At the HSE06 level, Os on In's site in bixbyite In2O3 (Ia-3) (charge +3, spin 1, on the In site with 6 O at a mean 2.19 Å, about C2 symmetry, nucleus: In with 6 O at 2.13 to 2.41 Å, 3.43 Å from the atom with the most spin, mean of 2 alike) (remark: the isotropic part lacks core polarization) shows a ¹¹⁵In HFC tensor principal value closest to zero of 40.7 MHz, an A(¹¹⁵In) principal value (second largest in magnitude) of 40.9 MHz and an A(¹¹⁵In) principal value (largest in magnitude) of 46.6 MHz.
According to HSE06, substitutional Ga on the P site in zinc-blende InP (F-43m) (charge +3, spin 1/2, about Cs symmetry, nucleus: In with 4 P at 2.53 to 2.63 Å, 3.66 Å from the atom with the most spin, mean of 2 alike) (remark: this charge is never the stable one; the isotropic part lacks core polarization) has a ¹¹⁵In HFC tensor principal value closest to zero of 20.5 MHz, an A(¹¹⁵In) principal value (second largest in magnitude) of 22.4 MHz and an A(¹¹⁵In) principal value (largest in magnitude) of 25.9 MHz.
At the HSE06 level, a complex of a missing N atom and substitutional In on the Ga site in wurtzite GaN (P6₃mc) (charge +2, spin 1/2, about Cs symmetry, nucleus: In with 3 N at 2.10 to 2.11 Å, part of the defect and with the most spin) (remark: the isotropic part lacks core polarization) shows a ¹¹⁵In HFC tensor principal value closest to zero of 616 MHz, an A(¹¹⁵In) principal value (second largest in magnitude) of 617 MHz and an A(¹¹⁵In) principal value (largest in magnitude) of 903 MHz.
According to HSE06, a complex of substitutional W on the In site and substitutional Li on the Zn site in monoclinic Ga1 In1 O4 Zn1 (P2/m) (Ga and Zn ordered in rows, charge 0, spin 1, on the In site with 6 O at a mean 2.19 Å, about C1 symmetry, nucleus: In with 6 O at 2.14 to 2.23 Å, 3.33 Å from the atom with the most spin, mean of 2 alike) (remark: sensitive to the k-mesh; the isotropic part lacks core polarization) has a ¹¹⁵In HFC tensor principal value closest to zero of 225 MHz, an A(¹¹⁵In) principal value (second largest in magnitude) of 226 MHz and an A(¹¹⁵In) principal value (largest in magnitude) of 233 MHz.